According to HISS, β-HfMo2O8 (C2/c) has a theoretical band gap of 5.3 eV.

At the LDA (VWN) level, tetragonal Ag2 Au1 In1 (I4/mmm, No. 139) shows a theoretical band gap of 0.0 eV.

According to HSE06, LuCoSi (P4/nmm) has a N(E) within ~0.2 eV of EF of 0.287 states/eV per atom, a Hill shear modulus of 82.27 GPa, a VRH-averaged elastic modulus E of 199.0 GPa, a c11 of 239.9 GPa, a c12 of 64.36 GPa and a c13 of 75.17 GPa.

According to HISS, TiTaSi (P4/nmm) has a softest optical mode frequency at q = 0 (negative if unstable) of 141.5 cm^-1.

At the PBEsol level, monoclinic Cd5 Mg1 S6 (Cm, No. 8) (biaxially strained by -1.2% in the (010) plane) shows a strain energy of 1.932 meV atom⁻¹ and a mean in-plane normal stress in the tension-positive convention of -1.054 GPa.

At the HSE06+D3(BJ) level, trigonal Hf1 Pt3 S8 (P3̄m1, No. 164) (biaxially strained by -3% in the (0001) plane) shows an atomic volume of 18 Å³ per atom.

According to HSE06, orthorhombic Ag1 Ti1 (Pmma, No. 51) (+2.4% biaxial strain in (010), no Poisson relaxation) has a softest optical mode frequency at q = 0 (negative if unstable) of 77.57 cm^-1.

According to HSE06, Mo2GeSi3 (P4mm) has an atomic volume of 14 Å³ per atom.

According to PET-OMat-S (machine-learned potential), tetragonal Ga5 Rh1 Sc1 (P4/mmm, No. 123) has an enthalpy of formation of -0.5 eV per atom.

According to rVV10, trigonal Cd2 I6 Mn1 (P3̄1m, No. 162) has an atomic volume of 36 Å³ per atom.

At the PBEsol level, tetragonal Mg2 Pd1 Zr1 (P4/mmm, No. 123) shows a N(E) within ~0.2 eV of EF of 0.896 states/eV per atom, a polarization-averaged intraband plasma energy of 4.554 eV, a basal-plane Drude plasma energy ħω_p of 4.724 eV, a ħω_p,c of 4.195 eV, a direction-averaged ρλ of 10.62 10⁻¹⁶ Ω m² and a ρ0λ within the basal plane of 9.902 10⁻¹⁶ Ω m².

At the r2SCAN-L level, MgTiAu2Si2 (P-6m2) shows a magnetization M of 0.0 μB/atom.